According to rev-vdW-DF2, a neutral Se vacancy (3-fold site) in Sb3Se4 [R-3m] (49-atom cell) has a N(E) within ~0.4 eV of EF of 0.357 states/eV per atom. According to HSE06 hybrid DFT, rhombohedral Zn₄CdS₂Se₃ [#160] has a mean atomic volume of 23 A^3/atom. According to WC, the (101) surface of Y5Ru4Ga [P4/mmm] (13.3 Å film) (remark: doubtful) has a N(E) within ~0.2 eV of EF of 0.699 states/eV per atom. At the r²SCAN+rVV10 level, the (101) face of tetragonal PdFe₄Hf₅ [#123] (9.1-Å-thick slab) shows a N(E) within ~0.2 eV of EF of 0.649 states/eV per atom. At the HSE06 hybrid DFT level, Al at the Ge position in trigonal Co₃Mn₂Ge [#164] (on 1 of 6 sublattice sites) shows a N(E) within ~0.4 eV of EF of 0.420 states/eV per atom, a spin polarization near the Fermi level of -25.36 %, a total magnetic moment per cell of 63.88 μ_B and a maximum atom-resolved spin moment of 3.551 μ_B. According to BEEF-vdW, the (010) face of monoclinic Sn₃HgSbAs [#11] (8.2-Å-thick slab) has a N(E) within ~0.2 eV of EF of 0.369 states/eV per atom. At the HSE12s level, the (100) face of monoclinic Cu₄Pt₃ [#12] (10.4-Å-thick slab) shows a N(E) within ~0.2 eV of EF of 0.337 states/eV per atom. According to MACE-MPA-0 (machine-learned potential), tetragonal Cs₄Cl₃Br [#139] has a modulus of rigidity (Hill average) of 5.41 GPa, a Young's modulus (Voigt–Reuss–Hill average) of 14.23 GPa, an elastic stiffness coefficient c11 of 25.85 GPa, an elastic stiffness coefficient c12 of 6.21 GPa, an elastic stiffness coefficient c13 of 6.25 GPa and an elastic stiffness coefficient c33 of 26.24 GPa. According to DFT (PBEsol), orthorhombic Pt₄Ti [#74] has a N(E) within ~0.2 eV of EF of 0.642 states/eV per atom. According to r2SCAN meta-GGA, Cr at the Fe position (next to 8 Fe) in cubic AlFe₃ [#225] (on 1 of 24 sublattice sites) (remark: doubtful) has a lattice constant a of 5.786 Å, an avg. dopant–NN distance (8 neighbors) of 2.509 Å and a ΔV/V (per-atom volumes) of 0.003 %. According to HSE06 hybrid DFT, Sr at the Yb position in hexagonal Ga₄YbMg [#187] (on 1 of 6 sublattice sites) (remark: doubtful) has a N(E) within ~0.4 eV of EF of 0.166 states/eV per atom. At the BEEF-vdW level, rhombohedral CuRh₃ [#166] shows a N(E) within ~0.2 eV of EF of 1.193 states/eV per atom and a Fermi-surface average of vF of 4.165 10⁵ m/s. According to DFT (PBEsol), rhombohedral In₃Au₃Sb [#148] (remark: without LO-TO splitting) has a highest phonon wavenumber at q = 0 (without LO–TO splitting) of 147 cm⁻¹. At the r2SCAN meta-GGA level, Cd at the Mg position in tetragonal ZnAg₃Sc₂Mg₂ [#115] (25% Cd doping) shows a lattice constant a of 4.715 Å, a lattice constant c of 6.681 Å, an avg. dopant–NN distance (8 neighbors) of 2.934 Å and a ΔV/V (per-atom volumes) of -0.012 %. At the DFT (PBEsol) level, a neutral Cu-site vacancy (site 2 of 3) in orthorhombic Cu₅Pd₃ [#65] (calculated in a cell of 32 atoms) shows a N(E) within ~0.4 eV of EF of 0.604 states/eV per atom. According to r2SCAN meta-GGA, Mg at the Mn position in cubic Mn₂Ti [#227] (on 1 of 16 sublattice sites) (remark: doubtful) has a N(E) within ~0.4 eV of EF of 0.867 states/eV per atom, a spin polarization near the Fermi level of -9.81 %, a total magnetic moment per cell of 15.14 μ_B and a maximum atom-resolved spin moment of 2.782 μ_B. At the HSE06 hybrid DFT level, the (100) face of tetragonal IrMg₂Si₂ [#127] (9.3-Å-thick slab) shows a N(E) within ~0.2 eV of EF of 0.330 states/eV per atom. At the DFT (PBEsol) level, Ta at the Sc position (site 1 of 3) in monoclinic BiInSc₄O [#11] (on 1 of 16 sublattice sites) shows a N(E) within ~0.4 eV of EF of 0.752 states/eV per atom. At the HSE06 hybrid DFT level, the (010) face of orthorhombic MoW [#38] (8.9-Å-thick slab) (remark: doubtful: it includes the strain energy of another functional's geometry) shows a surface energy γ of 3.6 J m⁻². At the TM level, Sn substituting for Ga (site 1 of 3) in InGa5P4As2 [C222] (1 in 10) (remark: doubtful: it includes the strain energy of another functional's geometry) shows a substitution energy of 1.4 eV. At the DFT (PBEsol) level, a slab cut parallel to the (100) plane of AlMn₂Si (roughly 8 angstroms thick, using the ordered phase's crystallographic axes, outermost aluminum atoms replaced by zinc) shows a magnetic moment of 1.2 μB/atom. At the DFT (PBEsol) level, MnFePd3Ni3 [P4mm] shows a N(E) within ~0.4 eV of EF of 0.764 states/eV per atom, a spin polarization near the Fermi level of -27.34 % and a maximum atom-resolved spin moment of 3.705 μ_B. At the DFT (PBEsol) level, the (11-20) surface of RbAlPH [P63mc] (9.9 Å film) shows a surface energy γ of 0.5 J m⁻². According to DFT (PBEsol), trigonal AlIn₂As₃ [#164] has a N(E) within ~0.2 eV of EF of 0.496 states/eV per atom, a modulus of rigidity (Hill average) of 24.50 GPa, a Young's modulus (Voigt–Reuss–Hill average) of 66.35 GPa, an elastic stiffness coefficient c11 of 109.1 GPa, an elastic stiffness coefficient c12 of 54.91 GPa and an elastic stiffness coefficient c13 of 64.58 GPa. According to evGW@r²SCAN, triclinic Pb₃Te₂Br₂ [#2] has a theoretical band gap of 1.7 eV. At the PET-OMat-S (machine-learned potential) level, monoclinic HgZnBe₂S₄ [#6] shows an E_form of -0.7 eV per atom. At the SevenNet-0 (machine-learned potential) level, the (110) face of orthorhombic AuPt₃ [#47] (11.4-Å-thick slab) shows a surface energy γ of 1.3 J m⁻². At the PET-OMat-S (machine-learned potential) level, tetragonal NiPt₂CoFe₂ [#99] shows a wavenumber of the lowest-lying optical phonon at the Brillouin zone centre (negative if imaginary) of 65.31 cm⁻¹. According to r2SCAN meta-GGA, the (10-10) surface of Rh7Ni2 [P-31m] (7.9 Å film) has an average nearest-neighbor distance of 2.506 Å, a vertical distance between the film's topmost and bottommost nuclei of 6.454 Å and a shortest interatomic contact of 2.415 Å. According to HSE06+SOC, hexagonal TlBr₂I [#194] has a theoretical maximum bandgap in the neighbourhood of the Fermi energy of 2.459 eV and a theoretical ε(lowest unoccupied) − ε(highest occupied) of 2.459 eV. At the r²SCAN+D3(BJ) level, monoclinic SnTaSe₄ [#12] shows a mean atomic volume of 25 A^3/atom. At the HSE06 hybrid DFT level, P at the C position in hexagonal AlZnNb₄C₂ [#187] (on 1 of 8 sublattice sites) shows a substitution energy of 1.6 eV.